Calculated properties

* an isolated pair of neutral H and B atoms, lowest electronic state found: scalar-relativistic r²SCAN energy gap between the two lowest electronic configurations found at 0.7 Å 0.27 eV, energy gap between the two lowest electronic configurations found at 0.8 Å 0.30 eV, energy gap between the two lowest electronic configurations found at 0.9 Å 0.36 eV, energy gap between the two lowest electronic configurations found at 1 Å 0.43 eV
* gas-phase conversion of IrCl(CO)<sub>3</sub> to Ir(SiH<sub>3</sub>)(CO)<sub>3</sub> via silylation by SiH<sub>4</sub> with release of HCl: CCSD(T)//ωB97X-D3(BJ) (remark: not checked against measurements) reaction enthalpy ΔH<sub>r</sub> (298 K) 34.3 kJ/mol
* clean NiAl(110) surface, surface Ni atom (bonded to 6 Al and 4 Ni, and to Ti of the adsorbate; 0.1 Å below the adsorbate-free surface's top heavy atom) beside reacted TiI4 (split into I3Ti (on Ni) and I (on Al and Ni)), adsorbate coverage of 1.08 per nm²: r²SCAN+rVV10 (remark: other products may be lower) shortest Ni–Al bond 2.45 Å, longest Ni-Al bond distance 2.52 Å, min. Ni-Ni bond distance 2.79 Å, maximum Ni–Ni bond length 2.86 Å, substrate–adsorbate bond distance d(Ni–Ti) 2.26 Å
* amorphous SiO2 with 4.1 OH per nm², reaction O-H* + Mo(cht)(CO)3 → O-Mo(CO)3(cht·H)* (Mo(cht)(CO)3 = tricarbonyl(cycloheptatriene)molybdenum) at a full inhibitor layer of acetic acid (bound by AcOH + OH* → C2H3O2* + H2O; 3.4 per nm²), 1.45 nm² cell, gas at 10 Pa: transition-state theory on ωB97M-V//r²SCAN+rVV10 (remark: not checked against measurements; one patch of a glass that a learned potential made; the product can fall back, so it assumes a further step that takes 1 s; the slab has a lower form; with estimated vibrations) log10 of the site-normalised net rate (s⁻¹) at 150 °C, parallel reactions not considered -22.1, log10 of the site-normalised net rate (s⁻¹) at 250 °C, parallel reactions not considered -20.6, log10 of the site-normalised net rate (s⁻¹) at 350 °C, parallel reactions not considered -19.5
* Nb(CH<sub>3</sub>O)<sub>5</sub> adsorbed on the (10-12) facet of NbSi<sub>2</sub> with Si as the terminating layer: rev-vdW-DF2 change in zero-point vibrational energy (ZPVE) upon adsorption 0.08 eV, Bader charge on the adsorbate (net) -1.70 e, adsorbate-induced work function change, one adsorbate per 2.05 nm² -0.97 eV, harmonic ν<sub>max</sub> of the adsorbate 3057 cm⁻¹
* F at the Σ13(431)[-111] symmetric tilt GB in bcc Mo, interstitial dopant, areal concentration 0.99×10¹⁸ m⁻²: r2SCAN d<sub>min</sub>(F-Mo) 2.14 Å, Bader partial charge on the F solute -0.82 e, dilation normal to the GB plane relative to the clean GB 0.07 Å
* clean MgO(100) surface, Zr atom (bonded to 3 N and 5 C, and to O of the surface) of intact adsorbed ZrCp(NMe2)3, adsorbate coverage of 0.71 per nm²: PBEsol ΔSCF on r²SCAN+rVV10 geometries (remark: not checked against measurements; a bond of the surface opens; less sure for a transition metal in a compound) core-level Zr 3d5/2 binding-energy shift (relative to Zr bonded to 3 N and 5 C in gaseous ZrCp(NMe2)3) 0.11 eV
* GaN (P63mc), wurtzite structure, in compression along [10-10], other stresses relaxed: RPBE (remark: not checked against measurements) ideal strength in compression (first peak of true stress vs. strain) 34.3 GPa, engineering compression strain ε<sub>peak</sub> corresponding to the peak stress 17.1 %